First-principles data

crystal, symmetry, system, method, remark, "[ρ(B) − ρ(0)]/ρ(0) (orbital, B ⊥ J, mean of three axes, Bλ = 100 T nm) [%]", "[ρ(B) − ρ(0)]/ρ(0) (orbital, B ⊥ J, mean of three axes, Bλ = 1000 T nm) [%]", "longitudinal orbital MR (three-axis average, field × mean free path = 100 T nm) [%]", "longitudinal orbital MR (three-axis average, field × mean free path = 1000 T nm) [%]"
In2 Pd1 Sr1, "Cmcm, no. 63", "after r2SCAN structural relaxation, unit cell with a < c < b", r2SCAN + Boltzmann transport with a constant mean free path, not checked against measurements, 2.6, 49, 0.83, 16
LaCuPb, P63/mmc, r2SCAN structure, LAK + Boltzmann transport with a constant mean free path, not checked against measurements, 3.5, 100, 0.67, 11
ScOsB2, Pnma, "r2SCAN structure, axes b < a < c", LAK + Boltzmann transport with a constant mean free path, not checked against measurements, 1.7, 47, 1.1, 19
Ni1 Pd1 Te1, "Pnma, no. 62", "structure optimized with r2SCAN, axes chosen so that a > c > b", r2SCAN with spin–orbit coupling + Boltzmann transport with a constant mean free path, not checked against measurements, 3.3, 66, 1.6, 25
TaNiGe, Pnma, "r2SCAN structure, axes b < a < c", PBEsol + Boltzmann transport with a constant mean free path, not checked against measurements, 1.5, 37, 0.84, 20
Ag5 O6 Pb2, "P-31m, no. 162", r2SCAN-optimized geometry, LAK + Boltzmann transport with a constant mean free path, not checked against measurements, 0.14, 10, 0.008, 0.37
Ir1 Si1 Y1, "Pnma, no. 62", "geometry optimized at the r²SCAN level, axis convention b < a < c", PBEsol + Boltzmann transport with a constant mean free path, not checked against measurements, 0.47, 24, 0.25, 11
BaMo3Se3, P63/m, r2SCAN structure, r2SCAN with spin–orbit coupling + Boltzmann transport with a constant mean free path, not checked against measurements, 1.9, 58, 0.74, 20
H5 La2, "I4₁/amd, no. 141", r2SCAN-optimized geometry, PBEsol + Boltzmann transport with a constant mean free path, not checked against measurements, 1.4, 37, 0.30, 8.3
titanium diantimonide, "I4/mcm, no. 140", r2SCAN-optimized geometry, HSE06 + Boltzmann transport with a constant mean free path, not checked against measurements, 2.6, 97, 2.3, 40
Ga1 Ni1 Y1, "Pnma, no. 62", "geometry optimized at the r²SCAN level, axis convention b < a < c", PBEsol + Boltzmann transport with a constant mean free path, not checked against measurements, 2.3, 50, 1.4, 25
Na2 Tl1, "C222₁, no. 20", "after r2SCAN structural relaxation, unit cell with a < c < b", PBEsol + Boltzmann transport with a constant mean free path, not checked against measurements, 6.2, 160, 2.5, 28
CaPd2Al3, P6/mmm, r2SCAN structure, PBEsol + Boltzmann transport with a constant mean free path, not checked against measurements, 8.0, 130, 3.4, 37
LaRu3B2, P6/mmm, r2SCAN structure, r2SCAN with spin–orbit coupling + Boltzmann transport with a constant mean free path, not checked against measurements, 1.4, 38, 0.50, 11
Al1 Lu1 Pt1, "Pnma, no. 62", "geometry optimized at the r²SCAN level, axis convention b < a < c", LAK + Boltzmann transport with a constant mean free path, not checked against measurements, 1.9, 41, 0.60, 9.5
Au1 Ni3 Si6, "R-3m, no. 166", r2SCAN-optimized geometry, r2SCAN + Boltzmann transport with a constant mean free path, not checked against measurements, 1.3, 49, 1.1, 33
Hf2Ni, I4/mcm, r2SCAN structure, LAK + Boltzmann transport with a constant mean free path, not checked against measurements, 4.6, 120, 2.5, 40
Al2 La1 Zn2, "I4/mmm, no. 139", r2SCAN-optimized geometry, PBEsol + Boltzmann transport with a constant mean free path, not checked against measurements, 1.7, 44, 1.0, 26
In2 Pd8 Se1, "P4/mmm, no. 123", r2SCAN-optimized geometry, HSE06 + Boltzmann transport with a constant mean free path, not checked against measurements, 2.3, 54, 0.67, 14
Mo3Sb7, Im-3m, r2SCAN structure, r2SCAN + Boltzmann transport with a constant mean free path, not checked against measurements, 3.0, 62, 1.8, 26
NaCl-type scandium monosulfide, -, r2SCAN-optimized geometry, LAK + Boltzmann transport with a constant mean free path, not checked against measurements, 0.77, 11, 0.51, 4.0
Hf1 Ru1 Si1, "Ima2, no. 46", "at the r2SCAN equilibrium geometry, lattice constants ordered c < a < b", LAK + Boltzmann transport with a constant mean free path, not checked against measurements, 1.8, 37, 0.51, 8.7
beta-dimolybdenum nitride, -, r2SCAN-optimized geometry, LAK + Boltzmann transport with a constant mean free path, not checked against measurements; the lattice has imaginary phonons at 295 K in one or more functionals, 1.4, 44, 0.71, 20
Ir3 La7, "P6₃mc, no. 186", r2SCAN-optimized geometry, r2SCAN with spin–orbit coupling + Boltzmann transport with a constant mean free path, not checked against measurements, 7.2, 140, 2.9, 36